MoNbW [P3m1], neutral antisite W on the Nb sublattice, relative to the pure elements, supercell of 27 atoms / GGA-PBEsol / defect formation enthalpy ΔH_f: 0.2 eV
sinoite (N2OSi2), neutral Si vacancy, relative to the pure elements, supercell of 30 atoms / GGA-PBE / defect formation enthalpy ΔH_f: 12.6 eV
Hf4C3N [Pm-3m], neutral Hf vacancy (next to 4 C and 2 N), 32-atom cell, from the pure elements / GGA-PBEsol / defect formation enthalpy ΔH_f: 7.2 eV
ordered Cd0.5Zn0.5Se [P-4m2], neutral Se vacancy, (001) biaxial strain ε = +3%, 32-atom cell, relative to the pure elements / WC (remark: doubtful: it includes the strain energy of another functional's geometry) / defect formation enthalpy ΔH_f: 2.9 eV
Al2B3N5 [R3m], neutral Al vacancy (site 2 of 2), relative to the pure elements, supercell of 40 atoms / GGA-PBEsol / defect formation enthalpy ΔH_f: 7.4 eV
InGa2Al3N6 [P3m1], neutral Ga vacancy (site 1 of 2), 48-atom cell, from the pure elements / PET-OMat-S (machine-learned potential) / defect formation enthalpy ΔH_f: 6.6 eV
Se [P3121], neutral vacancy, relative to the pure elements, supercell of 27 atoms / GGA-PBE (remark: doubtful: it includes the strain energy of another functional's geometry) / defect formation enthalpy ΔH_f: 0.9 eV
C15 Zn2Zr [Fd-3m], neutral Zn vacancy, Zn-rich environment, 24 atoms per supercell / PET-OMat-S (machine-learned potential) / defect formation enthalpy ΔH_f: 1.8 eV
CdO [Fm-3m], neutral Cd vacancy, 32-atom cell, O-rich / SevenNet-0 (machine-learned potential) / defect formation enthalpy ΔH_f: 0.5 eV
Mg2O7Zn5 [R3m], neutral Li interstitial, relative to the pure elements, supercell of 42 atoms / GGA-PBEsol (remark: doubtful: it includes the strain energy of another functional's geometry) / defect formation enthalpy ΔH_f: -0.3 eV
O2Si [P21], neutral Si vacancy (site 1 of 2), O-rich environment, 36 atoms per supercell / GGA-PBEsol / defect formation enthalpy ΔH_f: 7.4 eV
ordered Sn0.5Ge0.25Si0.25O2 [Cmm2], neutral Sn vacancy (site 1 of 2), relative to the pure elements, supercell of 24 atoms / GGA-PBEsol / defect formation enthalpy ΔH_f: 10.6 eV
Ge5Si3 [P1], neutral Ge vacancy (site 4 of 5), 32-atom cell, Si-rich / GGA-PBEsol / defect formation enthalpy ΔH_f: 2.9 eV
GeLi2PbS4 [I-42m], neutral Li vacancy, relative to the pure elements, supercell of 32 atoms / GGA-PBEsol / defect formation enthalpy ΔH_f: 3.3 eV
ordered InAl0.5Ga0.5S3 [R3], neutral Li interstitial, relative to the pure elements, supercell of 30 atoms / GGA-PBE (remark: doubtful: it includes the strain energy of another functional's geometry) / defect formation enthalpy ΔH_f: -0.7 eV
C4MoSi3 [P3m1], neutral antisite Si on the Mo sublattice, relative to the pure elements, supercell of 32 atoms / PW91 (remark: doubtful: it includes the strain energy of another functional's geometry) / defect formation enthalpy ΔH_f: -1.1 eV
ordered W0.5Mo0.5Te2 [P-6m2], neutral Te interstitial, (0001) biaxial strain ε = -1.5%, 24-atom cell, relative to the pure elements / optB88-vdW (remark: doubtful: it includes the strain energy of another functional's geometry) / defect formation enthalpy ΔH_f: 5.4 eV
C3NbTa2 [I4/mmm], neutral antisite Nb on the Ta sublattice, relative to the pure elements, supercell of 30 atoms / PET-OMat-S (machine-learned potential) / defect formation enthalpy ΔH_f: 0.2 eV
B2 AlCo, neutral Co vacancy, Al-rich environment, 32 atoms per supercell / GGA-PBEsol / defect formation enthalpy ΔH_f: 0.1 eV
Al2NP [P3m1], neutral O interstitial, biaxial ε_∥ = -2%, (0001) plane in the ordered lattice's basis, cell size 36 atoms, μ_i at pure-element values / SevenNet-l3i5 (machine-learned potential) / defect formation enthalpy ΔH_f: -2.2 eV
CaLuNa3Se4 [P-43m], neutral antisite Na on the Ca sublattice, relative to the pure elements, supercell of 36 atoms / r²SCAN (remark: doubtful: it includes the strain energy of another functional's geometry) / defect formation enthalpy ΔH_f: 2.2 eV
Ga5InN6 [P3m1], neutral N vacancy (site 1 of 6), relative to the pure elements, supercell of 36 atoms / GGA-PBEsol (remark: doubtful: it includes the strain energy of another functional's geometry) / defect formation enthalpy ΔH_f: 3.7 eV
B4Cr3Mo [Amm2], neutral Cr vacancy (site 1 of 2), relative to the pure elements, supercell of 24 atoms / GGA-PBEsol / defect formation enthalpy ΔH_f: 2.6 eV
Si3Sr5 [Fmmm], neutral Sr vacancy (4-fold site), Si-rich environment, 32 atoms per supercell / PET-OMat-S (machine-learned potential) / defect formation enthalpy ΔH_f: 0.5 eV